crystal; symmetry; system; functional; longest H bond length in the first coordination shell [Å]; strain perpendicular to the (010) plane [%]
C16H10ZnN4S4; No. 5; +2% (010) biaxial strain; r2SCAN+D3(BJ); 1.083; -1.891